Simulation summary

compound  system  functional  remark  result
dissociation of adsorbed Al(CH3)3 into adsorbed Al(CH3)2 and CH3 on the Al/Co-terminated CoAl(110) surface bearing 3.3 PF3 per nm²  cell cross-section 0.91 nm^2  rev-vdW-DF2  this method missed its lab check on clean surfaces' barriers; an adsorbed state may be short-lived; no saddle, as the path falls straight to the products; DFT didn't follow the whole path  maximum energy along the proposed path relative to the separately adsorbed products 1.23 eV
the reaction O3* → O2* + O* on Rh(211) precovered with 7.5 O per nm²  1.07 nm² cell  rev-vdW-DF2  this method missed its lab check on clean surfaces' barriers; an adsorbed state may be short-lived; the layer rearranges into a higher form than its reference, and a lower one may exist; no saddle, as the path falls straight to the products; the top lies below the separated reactants or products  maximum energy along the proposed path relative to the separately adsorbed products 1.85 eV
CuI* → Cu* + I* on θ-CuAl2(001) (Al-terminated) with 6.8 CH3/nm² preadsorbed  cell cross-section 1.46 nm^2  RPBE//rev-vdW-DF2  the surface itself rearranges; the layer rearranges into a higher form than its reference, and a lower one may exist; an adsorbed atom has sunk below the surface; no saddle, as the path falls straight to the products  maximum energy along the proposed path relative to the separately adsorbed products 0.22 eV
N2O* → N2* + O* on Mo(110) precovered with 1.8 CH2CHCHCH2/nm²  cell cross-section 1.12 nm^2  RPBE//rev-vdW-DF2  the layer has a lower arrangement that the search missed; the layer rearranges into a higher form than its reference, and a lower one may exist; no saddle, as the path falls straight to the products; the top lies below the separated reactants or products  maximum energy along the proposed path relative to the separately adsorbed products 3.20 eV; E_max(proposed path) − E(gas-phase reactant) -1.80 eV